compound	space group	functional	result
rhombohedral SnMn₃Nb₂	R3̄m	PBEsol+DMFT	maximum PM-phase persistent d-shell moment 1.938 μB; largest unscreened (instantaneous) d-shell local moment 2.716 μB
orthorhombic MoS₃	Imma	PBEsol+DMFT	maximum PM-phase persistent d-shell moment 0.362 μB; largest unscreened (instantaneous) d-shell local moment 1.805 μB; quasi-particle mass in units of the bare band mass 1.250